Computed values

When the Ru-H pair (Ru on Cu's site and interstitial H) in Cu (Fm-3m) (108-site supercell, 1.73 Å apart, sharing 4 host neighbours, H beside 5 Cu) is calculated with r2SCAN, the shortest H-Cu distance is 1.87 Å.